DFT results

## a-InGaZnO4, Zn atom (bonded to 3 O and 1 H; to 4 O without the defect; 1.77 Å from the defect) at an O vacancy holding one H (charge +1; as H on metal; the missing O was bonded to 2 Ga and 1 Zn; nearest metals Ga at 1.8 Å, Zn at 2.0 Å, Ga at 2.8 Å, In at 2.9 Å and In at 3.4 Å)
DFT-r2SCAN results
remark: such values missed their lab check; a learned potential made the glass; includes a lasting rearrangement of the glass
⁶⁷Zn quadrupolar coupling constant C_Q: -29.5 MHz
EFG tensor asymmetry: 0.59